Simulation summary

With r²SCAN, we obtain for Sc4TaC4(0001) surface in R-3m an E_vac − E_F of 3.8 eV.
Calculations on RhPt4(231) surface in I4/m with r²SCAN yield an E_vac − E_F of 5.3 eV.
Calculations on the (20-21) surface of TiPd3 in P63/mmc with r²SCAN yield an E_vac − E_F of 4.7 eV.
Calculations on the (001) surface of AlTi3SiN6 in P21/m with r²SCAN yield an E_vac − E_F of 6.3 eV.
Calculations on Ta4Rh3(10-12) surface in P6/mmm with r²SCAN yield an E_vac − E_F of 4.3 eV.
With r²SCAN, we obtain for the (102) surface of Tc2Si in I4/mmm an E_vac − E_F of 4.8 eV.
With r²SCAN, we obtain for the (100) surface of BaPtSi in P213 an E_vac − E_F of 2.9 eV.
Calculations on the (11-20) surface of TaNb2Re3 in P-3m1 with r²SCAN yield an E_vac − E_F of 4.7 eV.
With r²SCAN, we obtain for Ba8SnO6(001) surface in I4/mmm an E_vac − E_F of 2.5 eV.
Calculations on the (0001) surface of KZr2O2N in P63/mmc with r²SCAN yield an E_vac − E_F of 2.7 eV.
Calculations on Pd5AlTe2(001) surface in I4/mmm with r²SCAN yield an E_vac − E_F of 4.6 eV.
With r²SCAN, we obtain for KCu4Se3(001) surface in P4/mmm an E_vac − E_F of 1.9 eV.
With r²SCAN, we obtain for Sc2Fe3Co(10-12) surface in P63/mmc an E_vac − E_F of 3.3 eV.
Calculations on the (110) surface of Re3Al2B in P4132 with r²SCAN yield an E_vac − E_F of 4.5 eV.
Calculations on the (01-15) surface of ThNi3 in R-3m (no spin) with r2SCAN+rVV10 yield an E_vac − E_F of 3.3 eV.
Calculations on Tb2MoSi2(20-1) surface in C2/m with r²SCAN yield an E_vac − E_F of 2.8 eV.